Computed values

TASK predicts that O on As's site with added H near the interface of Al2O3 on As-terminated In0.5Ga0.5As(001) (4.4 Å into the In0.5Ga0.5As from interface 1, the upper As-terminated (001) face of In0.5Ga0.5As against Al2O3) (remark: one site in one model; its depth differs with its charge; the same calculation in HSE06 missed its lab check) has a trap energy E$_T$ − E$_V$ for the +2/0 transition, with respect to the In$_{0.5}$Ga$_{0.5}$As valence band of 0.16 eV.